Within DFT-r2SCAN, YHf$_{4}$Ga$_{4}$As (Pmmn) is found to have a magnetic moment per atom of 0.00 μB per atom.
NaNbV$_{2}$O$_{8}$ (P2$_{1}$) was studied in r²SCAN+rVV10, where its magnetic moment per atom equals 0.00 μB per atom.
orthorhombic EuCrO$_{3}$ was studied in r²SCAN+U, where its magnetic moment per atom equals 0.00 μB per atom.
Na$_{3}$CrF$_{6}$ (Fm$\bar{3}$m) was studied in r²SCAN+U, where its magnetic moment per atom equals 0.30 μB per atom.